Computed values

crystal & space group & case & method & remark & result \\
\hline
NbMoSe4 & - & neutral selenium vacancy (VSe) (next to 2 Mo and 1 Nb) in a sheet, supercell of 36 atoms & rMS-RPBEl & - & density of states within about 0.4 eV of the Fermi energy 0.454 states/eV per atom \\
rhombohedral LaYPS & R3m, #160 & (11-20) surface plane, d_slab = 10.1 Å & DFT (PBEsol) & - & γ_surf 1.3 J/m^2 \\
hexagonal Zr4InC2Se & P-6m2, #187 & - & HSEsol+SOC & - & density of states within about 0.4 eV of the Fermi energy 0.189 states/eV per atom \\
Hf4CuGaC2 & P-6m2 & Ni substituting for Cu, 1 in 4 & MS0 & - & density of states within about 0.4 eV of the Fermi energy 0.439 states/eV per atom \\
triclinic ordered TiSnS0.5Se3.5 & P1, #1 & neutral selenium vacancy (VSe) (site 2 of 5), supercell of 36 atoms & rVV10 & - & mean outward relaxation of the nearest neighbours around the defect 0.363 Å; max. displacement of host atoms 0.444 Å \\
tetragonal RuIr2Cu2Al4 & I-4m2, #119 & (100) surface plane, d_slab = 6.1 Å & HSE06 hybrid DFT & - & vacuum work function 4.4 eV \\
tetragonal CsNiC2N2Cl & I4/mmm, #139 & - & DD-r²SCANH & - & calculated width of the largest electronic gap close to EF 4.488 eV; calculated ε(lowest unoccupied) − ε(highest occupied) 4.488 eV; maximum site-projected spin moment 1.728 Bohr magnetons \\
monoclinic InSbS3 & C2/m, #12 & two-dimensional structure, 1 monolayer & r²SCAN+D3(BJ)-ATM & - & electron affinity (EA) 4.5 eV \\
trigonal BaPbRu2O6 & P3m1, #156 & - & r2SCAN meta-GGA & - & calculated E_gap 0.0 eV \\
MgMnBi2S4Cl2 & C2/m & (010) surface, 7.7 Å film & r2SCAN meta-GGA & not the ground state & γ_surf 0.4 J/m^2 \\
La3In2Ga2 & C2/m & (001) surface, 7.8 Å film & HSE06 hybrid DFT & - & density of states within about 0.2 eV of the Fermi energy 0.728 states/eV per atom \\
In3Se & R-3m & (11-20) surface, 9.8 Å film & DFT (PBEsol) & - & γ_surf 0.4 J/m^2 \\
trigonal SrInAlGe2 & P3m1, #156 & - & r2SCAN meta-GGA & - & density of states within about 0.4 eV of the Fermi energy 0.103 states/eV per atom \\
monoclinic Sr2TaNb4CO8 & C2, #5 & far configuration & optB88-vdW & - & density of states within about 0.4 eV of the Fermi energy 0.203 states/eV per atom \\
monoclinic ordered Sn0.4Ge0.6Se0.8Te0.2 & Cm, #8 & - & r2SCAN meta-GGA & - & calculated ε(lowest unoccupied) − ε(highest occupied) 0.190 eV \\
tetragonal Ba2InO3Br & P4/nmm, #129 & neutral oxygen vacancy (VO) (next to 2 In), pure-element reservoirs, 28-atom supercell & r²SCAN+D3(BJ)-ATM & - & formation energy E_f 4.4 eV \\